Calculated properties

compound; symmetry; case; method; remark; result
O6Si2Sn; C222; -; PBEsol; doubtful; direction-averaged hole mass m_h (harmonic mean) 1.913 m_0
CoNiPt2Si4; Pm; biaxially strained by +1.5% in the (001) plane; PBE; -; "density of electronic states g(E) within roughly 0.2 eV on either side of the Fermi level 0.275 states/eV per atom; E(ε) − E(0) 5.573 meV/atom; ⟨σ_∥⟩ (tension positive) 4.305 GPa"